Calculated properties

r2SCAN on an unrelaxed geometry taken from a crystal gives gaseous Mo(C5H4tBu)2(Se2) (from the crystal with space group P21/c, 4 formula units per primitive cell) an energy of the S = 1 state relative to the S = 0 state of 154 kJ/mol.
r2SCAN on an unrelaxed geometry taken from a crystal predicts that gaseous Ti(C9H13)(C5H5)Cl2 (C9H13 has SMILES CCCCc1ccc[cH-]1) (from the crystal with space group Pna21, 4 formula units per primitive cell, hypothetical packing copied from the Zr analogue) has an energy of the S = 1 state relative to the S = 0 state of 196 kJ/mol.
r2SCAN on an unrelaxed geometry taken from a crystal gives gaseous Zr(C13H19)(C7H7) (C13H19 has SMILES C=C(C)[CH-]C1=CCC2CC1C2(C)C, C7H7 has SMILES C1=CC=C[CH-]C=C1) (from the crystal with space group P212121, 4 formula units per primitive cell) an energy of the S = 1 state relative to the S = 0 state of 186 kJ/mol.